| Formula | Symmetry | System | Functional | Result |
|---|---|---|---|---|
| Bi2MnTe4 (bismuth manganese telluride) | R-3m, rhombohedral | - | r2SCAN+rVV10 | ab-plane hole mass 0.66 mₑ; c-axis hole effective mass 0.63 mₑ |
| Ca2TiVO6 | P21/m | - | r2SCAN+U | Ti 3d orbital occupancy per atom 1.9; occupied Ti 3d band centre relative to the VBM -4.63 eV; V 3d orbital occupancy per atom 2.9; occupied V 3d band centre relative to the VBM -3.77 eV; O 2p orbital occupancy per atom 5.1; occupied O 2p band centre relative to the VBM -3.61 eV |
| Nb5Sb4 | I4/m | 121Sb Mössbauer spectrum | r²SCAN | antimony isomer shift referenced to InSb 0.51 mm/s; quadrupolar coupling constant at the Sb nucleus 6.61 mm/s; EFG Vzz (Sb) -15.1 ×10²¹ V/m²; quadrupole asymmetry parameter for antimony 0.15 |
| Sr8In2Sn | Immm | - | r²SCAN | In 5s orbital occupancy per atom 1.6; DOS-weighted average of E − EF over occupied In 5s states -5.22 eV; In 5p orbital occupancy per atom 3.8; DOS-weighted average of E − EF over occupied In 5p states -1.10 eV; Sn 5s orbital occupancy per atom 1.8; DOS-weighted average of E − EF over occupied Sn 5s states -7.08 eV |